Simulation summary

According to DD-PBE0 on HSE06 geometries, the vacancy-Hf pair (Va_N–Hf_Al) in 2H-aluminum nitride (charge -1, spin 1/2, about C1 symmetry, nucleus: Al with 3 N at 1.93 to 1.96 Å, 2.84 Å from the atom with the most spin) has a ²⁷Al C_Q of -5.85 MHz and a Voronoi atomic spin population ρ of 0.144 electrons.